1. LaBiO₃ (Pnma, no. 62), at T = 300 K: r²SCAN upper cut-off frequency enclosing 50% of the integrated spectral thermal conductivity κ(ω) 49 cm^-1, upper cut-off frequency enclosing 90% of the integrated spectral thermal conductivity κ(ω) 183 cm^-1
2. La2SnS5 (Pbam), at 300 K: r²SCAN upper cut-off frequency enclosing 50% of the integrated spectral thermal conductivity κ(ω) 57 cm^-1, upper cut-off frequency enclosing 90% of the integrated spectral thermal conductivity κ(ω) 145 cm^-1
3. Ba₃ZrIr₂O₉ (P6₃/mmc, no. 194), at T = 600 K: r²SCAN upper cut-off frequency enclosing 50% of the integrated spectral thermal conductivity κ(ω) 57 cm^-1, upper cut-off frequency enclosing 90% of the integrated spectral thermal conductivity κ(ω) 231 cm^-1
4. CuGaCr₄Se₈ (F4̄3m, no. 216), at T = 300 K: r²SCAN upper cut-off frequency enclosing 50% of the integrated spectral thermal conductivity κ(ω) 48 cm^-1, upper cut-off frequency enclosing 90% of the integrated spectral thermal conductivity κ(ω) 108 cm^-1